r²SCAN gives Ti3NiBi (P21/m) a formation energy per atom of -0.25 eV per atom.